Relaxed structures from a DFT study of interstitial Cu at the In core of the 90° Shockley partial in InP (F-43m)

They can include metastable forms and reference structures, such as a clean host or a free molecule. Learned potentials proposed many of the starting structures, and made any amorphous part.

The defect in the dipole's cell (CuIn288P288, charge +1), relaxed in r2SCAN:
577
Lattice="20.4103 -20.5032 0.021 22.9027 20.5032 -0.0398 0 0 16.707" pbc="T T T"
In 25.881 -13.193 0.006
P 11.416 -10.664 0.022
P 25.868 -10.646 0.003
In 13.84 -9.793 0.012
In 28.275 -9.827 0.014
P 28.304 -7.272 0.008
P 13.89 -7.217 0.005
In 8.941 -6.38 0.013
In 30.702 -6.434 0.022
P 30.783 -3.868 0.006
P 37.69 -3.933 -0.004
P 8.834 -3.825 0.007
P 3.481 -0.452 0.007
In 8.09 0.398 0.032
P 36.874 2.936 -0.01
P 7.882 2.973 0.001
P 15.001 3.132 0.006
In 10.236 3.855 -0.005
In 17.393 3.912 -0.006
P 10.253 6.404 -0.006
P 17.441 6.448 0.007
P 24.602 6.423 -0.011
P 31.884 6.363 0.036
In 12.649 7.234 -0.007
In 19.835 7.286 -0.006
In 27.023 7.267 -0.005
In 34.307 7.254 -0.008
P 12.644 9.775 -0.004
P 19.838 9.834 0.001
P 27.052 9.827 -0.01
In 15.037 10.62 0.034
In 22.235 10.693 -0.012
In 29.471 10.681 0.004
P 22.176 13.249 -0.019
P 29.433 13.242 -0.018
In 17.388 14.022 -0.006
In 24.58 14.101 -0.025
In 19.635 17.493 -0.035
In 14.735 0.61 0.111
In 31.869 3.784 0.107
P 15.003 13.168 0.087
In 33.186 -3.089 0.284
P 33.933 -0.617 0.896
In 12.188 0.579 1.177
P 36.004 -0.63 1.739
P 12.734 -3.659 1.986
In 15.283 -2.942 2.045
P 30.051 -0.497 1.998
P 22.995 -0.43 2.02
In 40.85 0.448 2.036
In 25.425 0.451 1.97
In 23.22 17.514 2.045
P 22.846 20.062 2.042
P 17.617 -17.507 2.087
In 20.026 -16.646 2.093
P 19.907 -14.091 2.092
P 27.068 -14.052 2.079
In 15.027 -13.264 2.1
In 22.313 -13.237 2.095
P 15.035 -10.683 2.101
P 22.282 -10.68 2.088
P 29.449 -10.702 2.095
In 31.851 -9.899 2.091
In 10.218 -9.756 2.115
In 17.465 -9.829 2.092
In 24.679 -9.812 2.093
P 31.842 -7.363 2.092
P 17.523 -7.263 2.088
P 24.718 -7.258 2.083
P 10.234 -7.167 2.1
In 19.949 -6.409 2.083
In 27.12 -6.42 2.087
In 12.666 -6.262 2.057
P 27.228 -3.861 2.07
P 5.202 -3.831 2.099
P 20.112 -3.848 2.076
In 36.514 -3.143 2.099
In 22.536 -2.966 2.066
In 29.625 -3.038 2.089
In 7.612 -2.909 2.117
P 15.96 -0.458 2.06
In 4.69 0.42 2.079
In 18.336 0.435 2.08
P 4.358 2.975 2.065
P 11.393 2.962 2.102
P 18.514 2.99 2.082
P 25.723 2.999 2.053
In 35.543 3.722 2.077
In 28.175 3.832 2.066
In 6.714 3.908 2.069
In 13.777 3.892 2.112
In 20.912 3.861 2.078
P 35.506 6.32 2.067
P 13.829 6.433 2.095
P 21.01 6.415 2.081
P 28.249 6.399 2.078
In 16.233 7.25 2.099
In 30.682 7.246 2.129
In 9.06 7.255 2.076
In 23.411 7.283 2.08
P 16.238 9.796 2.116
P 23.435 9.84 2.078
P 30.709 9.829 2.094
In 18.63 10.658 2.092
In 25.845 10.696 2.078
P 18.581 13.21 2.092
P 25.803 13.254 2.067
In 20.967 14.086 2.073
In 28.217 14.118 2.074
P 20.834 16.642 2.054
In 34.224 -6.542 2.22
P 7.098 -0.403 2.187
P 33.033 2.886 2.246
P 34.166 -4.004 2.405
In 32.354 0.417 2.643
Cu 10.961 1.086 3.432
In 28.838 0.432 4.035
In 37.085 0.428 3.987
P 26.454 -0.435 4.123
P 39.564 -0.437 4.052
In 21.872 0.445 4.138
In 8.576 0.581 4.117
P 36.847 2.972 4.146
In 39.285 3.84 4.129
In 24.524 3.867 4.147
P 24.437 16.652 4.137
In 19.637 17.527 4.13
P 21.218 -17.516 4.18
In 23.616 -16.659 4.185
P 16.274 -14.102 4.18
P 23.5 -14.104 4.184
In 18.694 -13.245 4.18
In 25.888 -13.237 4.183
P 11.421 -10.674 4.194
P 18.676 -10.684 4.178
P 25.848 -10.688 4.179
In 28.249 -9.874 4.179
In 13.832 -9.759 4.176
In 21.089 -9.829 4.177
P 21.141 -7.269 4.17
P 28.249 -7.332 4.175
P 13.86 -7.169 4.165
In 30.66 -6.593 4.187
In 16.318 -6.378 4.17
In 23.544 -6.397 4.17
In 9.031 -6.228 4.187
P 30.642 -4.07 4.162
P 37.703 -3.904 4.201
P 16.452 -3.817 4.16
P 23.69 -3.84 4.159
P 9.06 -3.62 4.176
In 3.936 -2.983 4.178
In 18.921 -2.972 4.159
In 26.096 -2.981 4.156
In 11.617 -2.844 4.173
P 19.466 -0.452 4.163
P 3.54 -0.441 4.177
P 12.391 -0.389 4.236
In 1.135 0.437 4.156
In 14.831 0.381 4.156
P 14.933 2.965 4.176
P 22.109 2.998 4.155
P 29.362 2.951 4.179
P 7.779 3.088 4.187
In 17.321 3.837 4.167
In 10.158 3.882 4.208
P 10.261 6.436 4.166
P 17.415 6.393 4.18
P 24.625 6.428 4.16
P 31.881 6.356 4.24
In 34.311 7.24 4.162
In 12.643 7.293 4.166
In 19.811 7.257 4.168
In 27.043 7.289 4.163
P 12.635 9.828 4.174
P 19.83 9.81 4.174
P 27.084 9.857 4.161
In 15.047 10.614 4.209
In 22.225 10.682 4.167
In 29.505 10.74 4.173
P 22.174 13.239 4.16
P 29.512 13.322 4.155
In 17.392 14.044 4.185
In 24.576 14.098 4.153
In 31.854 3.776 4.329
P 15.025 13.152 4.262
In 32.929 -3.126 4.484
P 32.258 -0.635 5.12
P 30.181 -0.631 5.944
P 36.124 -0.501 6.133
P 7.191 -0.367 6.148
In 40.816 0.436 6.143
P 20.112 -3.846 6.245
In 29.586 -3.125 6.235
In 7.631 -2.894 6.238
In 4.761 0.436 6.229
In 18.311 0.433 6.247
In 25.374 0.464 6.244
P 18.517 2.987 6.246
P 25.698 3.009 6.25
In 20.916 3.859 6.24
In 28.137 3.86 6.241
In 13.809 3.953 6.243
P 13.848 6.481 6.244
In 9.064 7.282 6.247
In 23.415 7.281 6.247
In 25.852 10.697 6.248
P 25.812 13.258 6.238
In 20.975 14.1 6.245
In 28.227 14.126 6.234
P 20.835 16.657 6.221
In 23.223 17.527 6.221
P 22.846 20.074 6.189
P 17.596 -17.515 6.26
In 20.014 -16.658 6.266
P 19.898 -14.101 6.271
P 27.072 -14.026 6.295
In 15.071 -13.22 6.268
In 22.306 -13.247 6.272
P 15.052 -10.652 6.257
P 22.275 -10.689 6.269
P 29.451 -10.678 6.273
In 31.854 -9.876 6.293
In 10.219 -9.762 6.279
In 17.479 -9.812 6.264
In 24.671 -9.822 6.264
P 17.53 -7.251 6.253
P 24.707 -7.269 6.261
P 31.845 -7.337 6.299
P 10.236 -7.172 6.273
In 19.955 -6.403 6.257
In 27.11 -6.449 6.265
In 12.677 -6.296 6.286
P 27.194 -3.895 6.256
P 5.22 -3.818 6.256
P 12.764 -3.707 6.319
In 22.536 -2.968 6.25
In 36.507 -3.048 6.272
In 15.296 -2.928 6.277
P 15.926 -0.436 6.282
P 22.966 -0.43 6.259
P 4.367 2.982 6.264
P 11.445 3.046 6.259
In 35.637 3.846 6.275
In 6.708 3.939 6.28
P 21.012 6.415 6.254
P 28.237 6.42 6.26
P 35.556 6.407 6.252
In 16.253 7.272 6.267
In 30.667 7.271 6.304
P 16.248 9.814 6.296
P 23.441 9.839 6.252
P 30.704 9.845 6.268
In 18.642 10.66 6.263
P 18.596 13.208 6.263
In 34.237 -6.529 6.365
P 33.219 2.941 6.427
P 34.191 -3.986 6.482
In 12.068 0.574 6.642
In 33.846 0.465 6.816
In 29.14 0.436 8.188
In 37.36 0.406 8.166
In 14.509 0.592 8.159
P 13.899 -7.238 8.341
P 37.694 -3.928 8.349
P 16.492 -3.844 8.346
P 23.7 -3.835 8.34
In 11.284 -2.984 8.344
In 18.94 -2.988 8.34
In 26.109 -2.96 8.339
P 10.504 -0.505 8.341
P 39.744 -0.453 8.273
P 3.602 -0.419 8.347
P 26.656 -0.433 8.255
In 1.152 0.431 8.321
In 21.795 0.447 8.34
In 8.118 0.466 8.335
P 36.875 2.938 8.343
P 7.915 3.029 8.341
P 22.081 2.995 8.337
P 29.395 2.978 8.308
P 14.999 3.105 8.319
In 10.278 3.922 8.323
In 17.382 3.902 8.332
In 24.498 3.871 8.336
In 39.289 3.855 8.322
P 24.603 6.426 8.344
P 10.254 6.459 8.339
In 12.656 7.264 8.342
In 19.838 7.288 8.344
In 27.023 7.271 8.349
In 34.306 7.252 8.344
P 12.649 9.801 8.349
P 27.053 9.832 8.343
In 22.241 10.701 8.34
P 29.436 13.25 8.334
P 22.188 13.258 8.334
In 17.393 14.029 8.347
In 24.593 14.115 8.327
P 24.463 16.672 8.309
In 19.639 17.496 8.317
P 21.212 -17.521 8.356
In 23.603 -16.655 8.366
P 16.277 -14.089 8.361
P 23.506 -14.095 8.361
In 18.697 -13.236 8.361
In 25.88 -13.18 8.367
P 11.416 -10.667 8.374
P 18.674 -10.674 8.357
P 25.867 -10.635 8.36
In 13.844 -9.808 8.356
In 21.089 -9.822 8.356
In 28.275 -9.816 8.357
P 21.14 -7.261 8.35
P 28.304 -7.264 8.356
In 8.945 -6.376 8.36
In 16.338 -6.399 8.351
In 23.548 -6.395 8.351
In 30.703 -6.431 8.376
P 30.783 -3.866 8.359
P 8.847 -3.818 8.351
In 3.97 -2.965 8.351
P 19.396 -0.456 8.353
P 17.444 6.444 8.352
P 31.884 6.362 8.389
P 19.844 9.837 8.353
In 15.045 10.633 8.387
In 29.471 10.686 8.357
P 15.007 13.179 8.44
In 31.869 3.783 8.462
In 33.185 -3.087 8.637
P 33.932 -0.616 9.248
P 36.004 -0.628 10.09
P 12.755 -3.763 10.339
P 15.685 -0.372 10.284
In 25.408 0.447 10.341
P 17.619 -17.506 10.439
In 20.027 -16.646 10.445
P 19.908 -14.092 10.446
P 27.071 -14.044 10.438
In 22.313 -13.237 10.447
P 22.283 -10.68 10.443
P 29.446 -10.671 10.446
In 31.857 -9.892 10.45
In 17.463 -9.828 10.448
P 31.845 -7.357 10.448
P 17.523 -7.26 10.448
P 24.72 -7.259 10.44
In 19.95 -6.407 10.441
In 27.123 -6.424 10.442
In 12.671 -6.343 10.403
P 27.232 -3.866 10.426
P 20.108 -3.847 10.439
In 22.533 -2.97 10.425
In 29.627 -3.041 10.445
In 15.255 -2.912 10.384
P 30.057 -0.5 10.356
P 22.971 -0.432 10.407
In 18.141 0.437 10.368
In 40.861 0.45 10.375
In 11.502 0.59 10.352
P 4.381 2.984 10.431
P 18.49 2.982 10.424
P 25.714 2.994 10.411
P 11.419 3.099 10.447
In 35.543 3.721 10.429
In 28.168 3.827 10.422
In 6.735 3.917 10.412
In 13.836 3.913 10.41
In 20.894 3.852 10.424
P 35.506 6.318 10.42
P 21.002 6.409 10.434
P 28.243 6.394 10.431
P 13.837 6.45 10.44
In 9.051 7.296 10.414
In 16.243 7.259 10.441
In 23.404 7.281 10.433
P 23.436 9.841 10.432
P 30.702 9.82 10.446
In 18.636 10.663 10.443
In 25.846 10.7 10.431
P 18.586 13.215 10.444
P 25.811 13.263 10.421
In 20.972 14.089 10.425
In 28.225 14.13 10.426
P 20.84 16.645 10.406
In 23.227 17.517 10.395
P 22.864 20.065 10.364
In 15.028 -13.269 10.452
P 15.037 -10.69 10.451
In 10.211 -9.772 10.467
In 24.68 -9.812 10.452
P 10.223 -7.184 10.452
P 5.221 -3.812 10.454
In 36.515 -3.14 10.451
In 7.64 -2.908 10.469
In 4.755 0.437 10.469
In 30.677 7.239 10.482
P 16.244 9.803 10.467
In 34.226 -6.538 10.574
P 7.212 -0.365 10.56
P 33.034 2.884 10.6
P 34.167 -4 10.758
In 32.358 0.415 11
In 37.085 0.428 12.335
P 12.394 -0.509 12.416
P 39.564 -0.437 12.388
In 28.84 0.429 12.389
P 21.216 -17.517 12.533
In 23.611 -16.653 12.54
P 16.272 -14.102 12.535
P 23.499 -14.101 12.538
In 18.692 -13.245 12.532
In 25.89 -13.241 12.544
P 11.42 -10.682 12.547
P 18.675 -10.685 12.531
P 25.85 -10.692 12.537
In 28.249 -9.874 12.542
In 13.836 -9.781 12.533
In 21.088 -9.83 12.531
P 21.142 -7.271 12.525
P 28.251 -7.333 12.534
P 13.866 -7.197 12.523
In 30.662 -6.595 12.545
In 16.31 -6.36 12.518
In 23.546 -6.4 12.526
In 9.019 -6.256 12.544
P 30.645 -4.071 12.517
P 16.426 -3.785 12.506
P 23.691 -3.845 12.514
P 9.04 -3.642 12.544
In 3.932 -2.99 12.532
In 11.608 -2.978 12.488
In 18.901 -2.963 12.51
In 26.098 -2.989 12.512
P 3.519 -0.45 12.506
P 19.298 -0.421 12.488
P 26.458 -0.443 12.477
In 1.117 0.435 12.492
In 21.754 0.44 12.482
In 14.767 0.452 12.504
P 29.36 2.948 12.532
P 14.935 3 12.511
P 22.079 2.988 12.506
P 36.845 2.971 12.499
P 7.867 3.123 12.519
In 17.336 3.849 12.517
In 39.282 3.841 12.48
In 24.502 3.856 12.498
P 17.409 6.4 12.533
P 24.613 6.418 12.513
P 10.252 6.511 12.51
In 34.309 7.234 12.515
In 12.659 7.29 12.528
In 19.808 7.257 12.522
In 27.033 7.28 12.515
P 12.644 9.826 12.531
P 19.827 9.809 12.528
P 27.076 9.849 12.515
In 22.223 10.68 12.52
In 29.498 10.728 12.526
P 22.172 13.236 12.513
P 29.5 13.31 12.509
In 17.394 14.044 12.538
In 24.573 14.094 12.507
P 24.433 16.648 12.489
In 19.637 17.527 12.48
P 37.703 -3.904 12.553
In 10.241 3.987 12.564
P 31.879 6.351 12.593
In 15.052 10.616 12.564
P 15.027 13.153 12.615
In 8.34 0.605 12.686
In 31.853 3.772 12.683
In 32.931 -3.127 12.839
P 32.262 -0.637 13.475
In 10.802 0.58 14.059
P 30.184 -0.633 14.297
P 36.128 -0.502 14.485
In 40.798 0.433 14.487
P 22.82 20.067 14.521
P 17.588 -17.517 14.612
In 20.003 -16.658 14.616
P 19.894 -14.101 14.623
P 27.074 -14.062 14.645
In 15.07 -13.22 14.626
In 22.301 -13.246 14.625
P 15.051 -10.651 14.623
P 22.274 -10.689 14.622
P 29.449 -10.686 14.636
In 31.855 -9.887 14.65
In 10.214 -9.774 14.633
In 17.477 -9.808 14.614
In 24.671 -9.825 14.62
P 24.708 -7.273 14.616
P 10.226 -7.186 14.63
P 17.525 -7.244 14.597
In 27.112 -6.454 14.624
In 19.952 -6.399 14.606
In 12.67 -6.328 14.636
P 27.197 -3.9 14.611
P 5.192 -3.845 14.612
P 20.104 -3.841 14.588
In 29.588 -3.126 14.589
In 36.507 -3.05 14.626
In 22.53 -2.969 14.597
In 7.599 -2.923 14.613
In 15.256 -2.94 14.633
P 6.99 -0.426 14.609
P 22.933 -0.429 14.571
In 4.609 0.426 14.621
In 18.181 0.433 14.62
In 25.35 0.461 14.578
P 4.363 2.983 14.612
P 11.415 3.022 14.598
P 18.494 2.981 14.608
P 25.688 3.004 14.597
In 20.902 3.848 14.597
In 35.637 3.845 14.629
In 6.728 3.895 14.635
In 13.801 3.87 14.606
In 28.129 3.855 14.591
P 13.83 6.417 14.605
P 21 6.406 14.609
P 28.232 6.414 14.611
P 35.556 6.406 14.607
In 16.23 7.247 14.626
In 9.059 7.273 14.625
In 23.406 7.27 14.601
P 23.432 9.829 14.606
P 30.699 9.837 14.62
In 18.632 10.647 14.617
In 25.843 10.683 14.603
P 18.589 13.197 14.616
P 25.798 13.243 14.593
In 20.967 14.092 14.598
In 28.211 14.103 14.593
P 20.826 16.65 14.574
In 23.213 17.52 14.573
P 31.846 -7.346 14.655
In 34.236 -6.534 14.72
P 12.747 -3.742 14.659
P 15.729 -0.405 14.685
In 30.663 7.264 14.657
P 16.238 9.793 14.651
P 34.192 -3.99 14.836
P 33.219 2.94 14.781
In 33.849 0.464 15.171
P 10.48 -0.489 16.381
In 29.137 0.438 16.533
In 37.36 0.404 16.522
In 11.254 -2.944 16.636
P 39.745 -0.454 16.63
P 26.651 -0.431 16.587
P 21.198 -17.52 16.704
In 23.591 -16.652 16.715
P 16.276 -14.089 16.718
P 23.501 -14.094 16.713
In 18.696 -13.235 16.713
P 18.673 -10.673 16.706
In 21.087 -9.821 16.708
P 21.137 -7.259 16.698
In 16.336 -6.401 16.698
In 23.546 -6.394 16.701
P 16.489 -3.844 16.685
P 23.698 -3.833 16.686
In 3.946 -2.984 16.707
In 18.939 -2.987 16.69
In 26.107 -2.958 16.688
P 19.394 -0.454 16.665
In 1.07 0.427 16.678
In 21.796 0.446 16.663
P 22.08 2.995 16.69
P 29.395 2.979 16.657
In 24.498 3.869 16.687
In 39.286 3.854 16.677
P 24.441 16.656 16.662
